{"compound": "Mo4Sr7O19", "space_group": "C2/m", "method": "r2SCAN", "electron band mass [m_e]": 1.65}
{"compound": "ilmenite-type SnCaO3", "method": "HSE06 with spin-orbit coupling where it matters, over all directions", "electron band mass [m_e]": 0.39}